[r2SCAN] CsRe(H3PO4)(HPO4)2 in P-1, no. 2: magnitude of e²qQ/h at the Re site = 1240 MHz, Re NQR frequency ν_NQR (highest line) = 371 MHz
[r2SCAN] CaNiRuGe2 in I-4m2, no. 119: magnitude of e²qQ/h at the Ni site = 3.30 MHz, Ni NQR frequency ν_NQR (highest line) = 1.65 MHz, Ru-site Vzz = -2.49 ×10²¹ V/m², η of the EFG at Ru = 0.00, magnitude of e²qQ/h at the Ru site = 27.7 MHz, Ru NQR frequency ν_NQR (highest line) = 8.30 MHz
[r2SCAN] Co4Ni4Pt5 in I4/m: magnitude of e²qQ/h at the Ni site = 8.12 MHz, Ni NQR frequency ν_NQR (highest line) = 4.10 MHz
[r2SCAN+U] ZrVO4 in P21/c, no. 14: magnitude of e²qQ/h at the V site = 8.06 MHz, V NQR frequency ν_NQR (highest line) = 1.59 MHz
[r2SCAN+rVV10] K2CeI2Cl4 in C2/m, no. 12: magnitude of e²qQ/h at the Cl site = 4.27 MHz, Cl NQR frequency ν_NQR (highest line) = 2.15 MHz
[r2SCAN] Pd2ZrAl in P63/mmc, no. 194: magnitude of e²qQ/h at the Zr site = 32.7 MHz, Zr NQR frequency ν_NQR (highest line) = 9.80 MHz, Al-site Vzz = 3.84 ×10²¹ V/m², η of the EFG at Al = 0.00, magnitude of e²qQ/h at the Al site = 13.6 MHz, Al NQR frequency ν_NQR (highest line) = 4.08 MHz
[r2SCAN+U] K4Mg3MnF12 in Im-3m, no. 229: magnitude of e²qQ/h at the Mg site = 3.64 MHz, Mg NQR frequency ν_NQR (highest line) = 1.09 MHz, Mn-site Vzz = 0.00 ×10²¹ V/m²
[r2SCAN] SrZn(CN2)2 in Cmcm, no. 63: magnitude of e²qQ/h at the Zn site = 7.91 MHz, Zn NQR frequency ν_NQR (highest line) = 2.21 MHz
[r2SCAN] Ti2CoB2 in Cmmm, no. 65: magnitude of e²qQ/h at the Co site = 36.5 MHz, Co NQR frequency ν_NQR (highest line) = 7.82 MHz, B-site Vzz = -0.13 ×10²¹ V/m², η of the EFG at B = 0.92, magnitude of e²qQ/h at the B site = 0.127 MHz, B NQR frequency ν_NQR (highest line) = 0.072 MHz
[r2SCAN+rVV10] Na2CaZrSe4 in P2/m, no. 10: magnitude of e²qQ/h at the Zr site = 26.3 MHz, Zr NQR frequency ν_NQR (highest line) = 7.89 MHz
[r2SCAN+rVV10] LuHCl2 in P63/mmc, no. 194: magnitude of e²qQ/h at the H site = 0.044 MHz, H NQR frequency ν_NQR (highest line) = 0.033 MHz, Cl-site Vzz = 1.06 ×10²¹ V/m², η of the EFG at Cl = 0.00, magnitude of e²qQ/h at the Cl site = 2.10 MHz, Cl NQR frequency ν_NQR (highest line) = 1.05 MHz
[r2SCAN] Zr2Co5B4 in Fmmm, no. 69: magnitude of e²qQ/h at the B site = 0.913 MHz, B NQR frequency ν_NQR (highest line) = 0.490 MHz